First-principles data

With WC, we obtain for FeH6MgZn (F-43m, no. 216) (remark: doubtful) a directionally averaged hole effective mass (harmonic mean) of 7.946 m0.
Calculations on KMgLaWO6 (F-43m) with LDA (remark: doubtful) yield a directionally averaged hole effective mass (harmonic mean) of 1.490 m0.
With r²SCAN, we obtain for ordered Mg0.5Zn0.5HfO3 (R3, no. 146) (remark: doubtful) a directionally averaged hole effective mass (harmonic mean) of 2.333 m0.
With AM05, we obtain for LaLiO12Pb2Ti4 (I4/mmm, no. 139) (remark: doubtful) a directionally averaged hole effective mass (harmonic mean) of 1.398 m0.
Calculations on ordered Mg0.125Zn0.875S (P3m1, no. 156) ((0001) in-plane biaxial strain of +3%, no out-of-plane cell relaxation) with GGA-PBE yield a directionally averaged hole effective mass (harmonic mean) of 0.402 m0, a strain energy per atom of 16.52 meV atom⁻¹ and a mean in-plane stress (negative in compression) of 4.195 GPa.
Calculations on CMgSeZr (P3m1, no. 156) with GGA-PBE (remark: doubtful) yield a directionally averaged hole effective mass (harmonic mean) of 6.022 m0.
Calculations on O6Pb2SnTi (I4/m, no. 87) ((110) biaxial strain, ε = +1%) with LDA yield a directionally averaged hole effective mass (harmonic mean) of 0.560 m0, a strain energy per atom of 2.372 meV atom⁻¹ and a mean in-plane stress (negative in compression) of 3.335 GPa.
With GGA-PBEsol, we obtain for ordered Mg0.5Zn0.5S0.625Se0.375 (R3m, no. 160) a directionally averaged hole effective mass (harmonic mean) of 0.430 m0.
Calculations on As2O5 (Fdd2, no. 43) ((100) biaxial strain, ε = +2.4%) with LDA (remark: doubtful) yield a directionally averaged hole effective mass (harmonic mean) of 6.444 m0.
With GGA-PBEsol, we obtain for a two-dimensional structure of I2Te2Zr a directionally averaged hole effective mass (harmonic mean) of 0.603 m0.
With GGA-PBE, we obtain for HfK2MgO4 (C2/m, no. 12) a directionally averaged hole effective mass (harmonic mean) of 2.063 m0.
Calculations on tetragonal HfO2 with GGA-PBEsol (remark: doubtful) yield a directionally averaged hole effective mass (harmonic mean) of 1.264 m0.
With PBEsol+D3, we obtain for cubic CsTlCl3 (Fm-3m) (+1.5% uniaxial strain along [111]) a directionally averaged hole effective mass (harmonic mean) of 0.504 m0.
With WC, we obtain for ordered Ba0.5Ca0.5HfO3 (P4/mmm, no. 123) (remark: doubtful) a directionally averaged hole effective mass (harmonic mean) of 1.235 m0.
Calculations on AsCsF6 (R-3, no. 148) with LDA (remark: doubtful) yield a directionally averaged hole effective mass (harmonic mean) of 7.779 m0.
Calculations on CdMnS2 (Cm, no. 8) (uniaxial strain ε = +2.4% along [100]) with LDA (remark: doubtful) yield a directionally averaged hole effective mass (harmonic mean) of 0.766 m0.